Calculated properties

A substitutional Mg impurity at the Bi site (Mg(Bi)) in monoclinic Ba₂BiNbO₆ (C2/c) (1 out of 4) was studied in DFT (r2SCAN), where its substitutional energy equals -2.98 eV.
Within DFT (r2SCAN), a (101̄0) slab of hexagonal InAl₂P₂As (P6₃mc) (slab thickness = 10.4 Å) is found to have an ionisation energy of 5.07 eV.
Within HSEsol, the (010) surface of Fr2Tl3I5 (C2/m) (5.1 Å film) is found to have a conduction band minimum below the vacuum level of 1.72 eV.
trigonal CrSeBr (P3m1) was studied in hybrid DFT (HSE06), where its maximum local spin moment equals 3.215 Bohr magnetons.
Within OFR2, a (111) slab of vacancy-ordered double perovskite Cs₂TeBr₆ (slab thickness = 18.8 Å) is found to have an ionisation energy of 5.91 eV.
Within AM05, a (001) slab of monoclinic Au₂Ag₈In (C2/m) (slab thickness = 6.2 Å) is found to have a density of electronic states g(E) within roughly 0.2 eV on either side of the Fermi level of 0.337 states/eV per atom.
Within rev-vdW-DF2, a neutral H interstitial (Hᵢ) in monoclinic CsPd₂F₅ (C2/c) (32-atom supercell) is found to have a density of electronic states g(E) within roughly 0.4 eV on either side of the Fermi level of 0.333 states/eV per atom.
Within HSEsol, a (010) slab of beta-UCdO₄ (slab thickness = 7.1 Å) is found to have a calculated minimum direct band gap of 3.772 eV.
A (100) slab of tetragonal ZrS (P4/nmm) (slab thickness = 8.9 Å) was studied in DFT (r2SCAN), where its average nearest-neighbor distance ⟨d_NN⟩ equals 2.552 Å, its geometric slab thickness excluding atomic radii equals 7.561 Å and its shortest interatomic distance d_min equals 2.497 Å.
A substitutional B impurity at the C site (B(C)) (next to 4 Si) in orthorhombic TiSi₄C₅ (Imm2) (1 out of 25) was studied in hybrid DFT (HSE06), where its substitutional energy equals 2.62 eV.
Within DFT (PBEsol), a (010) slab of monoclinic Pb₃SeTe₂ (C2/c) (slab thickness = 13.4 Å) is found to have a conduction band minimum below the vacuum level of 3.95 eV.
A (100) slab of monoclinic YAgSnTe₃ (P2₁/m) (slab thickness = 8.5 Å) was studied in DFT (PBEsol), where its ionisation energy equals 4.23 eV.
Within PBEsol+D3(BJ), a neutral Se vacancy in a sheet of Sn3S4Se2 (27-atom cell) is found to have a conduction band minimum below the vacuum level of 5.04 eV.
A neutral missing Ge atom (v(Ge)) (site 2 of 3) in orthorhombic ScGe₃ (Cmcm) (32-atom supercell) was studied in HISS, where its density of electronic states g(E) within roughly 0.4 eV on either side of the Fermi level equals 0.301 states/eV per atom.
Within hybrid DFT (HSE06), a (100) slab of Fe₄Ni₅ (~11 Å slab cut parallel to {110} of the cubic parent structure, with Co occupying the outermost Fe sites) is found to have a density of electronic states g(E) within roughly 0.2 eV on either side of the Fermi level of 0.210 states/eV per atom, a spin polarization P close to the Fermi level of -8.68 % and a maximum local spin moment of 3.347 Bohr magnetons.
Mg3TiCo2Rh2 (P-4m2) was studied in optB88-vdW, where its density of electronic states g(E) within roughly 0.4 eV on either side of the Fermi level equals 0.804 states/eV per atom.
Within DFT (r2SCAN), a (100) slab of orthorhombic ZrIrP (Pnma) (slab thickness = 16.2 Å) is found to have a density of electronic states g(E) within roughly 0.2 eV on either side of the Fermi level of 0.271 states/eV per atom.
A substitutional As impurity at the Ge site (As(Ge)) (site 2 of 2) in trigonal Y₂Ge (P31m) (1 out of 9) was studied in DFT (PBEsol), where its substitutional energy equals -0.83 eV.
Within DFT (LDA), monoclinic ordered Bi₃Te₃.₅S₀.₅ (Cm) is found to have a density of electronic states g(E) within roughly 0.4 eV on either side of the Fermi level of 0.414 states/eV per atom.
A (110) slab of tetragonal Zr₃Fe (P4/mmm) (slab thickness = 9.0 Å) was studied in hybrid DFT (HSE06) (remark: doubtful), where its work function φ equals 3.97 eV.
Within TPSS, tetragonal ScAlGeSe (I4̄m2) is found to have an E_f of -0.68 eV per atom.
A substitutional Sn impurity at the Ga site (Sn(Ga)) in rhombohedral La₄Ga₂Al (R3̄m) (1 out of 8) was studied in r2SCAN+rVV10, where its density of electronic states g(E) within roughly 0.4 eV on either side of the Fermi level equals 0.855 states/eV per atom.
Within DFT (LDA), a (100) slab of tetragonal KLiS (P4/nmm) (slab thickness = 12.8 Å) is found to have a calculated band gap of 2.19 eV.
Within DFT (r2SCAN), a neutral In-on-Pd antisite defect (In(Pd)) (next to 6 In and 3 U) in trigonal UPdIn (P31m) (27-atom supercell) is found to have a density of electronic states g(E) within roughly 0.4 eV on either side of the Fermi level of 1.038 states/eV per atom, a spin polarization P close to the Fermi level of 56.32 %, a total spin moment m_s of the cell of 24.54 Bohr magnetons and a maximum local spin moment of 2.601 Bohr magnetons.
Within DFT (r2SCAN), tetragonal Mg₇CuO₈ (P4/mmm) (remark: doubtful: a missing or small moment may come from starting with too little spin, or none) is found to have a density of electronic states g(E) within roughly 0.4 eV on either side of the Fermi level of 0.140 states/eV per atom.
Within hybrid DFT (HSE06), a (110) slab of orthorhombic Au₂Al (Cmc2₁) (slab thickness = 9.6 Å) is found to have a work function φ of 4.55 eV.
monoclinic TaVPt₂ (C2/m) was studied in HSEsol, where its calculated band gap equals 0.00 eV.
A neutral Sr-on-Ba antisite defect (Sr(Ba)) in tetragonal Ba₄SrAu₂O₈ (I4/mmm) (pure-element reservoirs, 30-atom supercell) was studied in DFT (r2SCAN), where its E_form equals -0.23 eV.
LaCrCl3F3 (Fmm2) was studied in DFT (r2SCAN), where its E_f equals -2.85 eV per atom.
tetragonal TbAg₂Si₂ (I4/mmm) was studied in mBEEF, where its density of electronic states g(E) within roughly 0.2 eV on either side of the Fermi level equals 1.021 states/eV per atom, its spin polarization P close to the Fermi level equals -78.39 % and its maximum local spin moment equals 5.711 Bohr magnetons.
A (001) slab of tetragonal NbSn₂ (I4/mmm) (slab thickness = 9.3 Å) was studied in r2SCAN+D3(BJ)-ATM, where its work function φ equals 4.01 eV.
tetragonal Ca₃Ag₂ (P4/mbm) was studied in OFR2, where its density of electronic states g(E) within roughly 0.2 eV on either side of the Fermi level equals 0.751 states/eV per atom.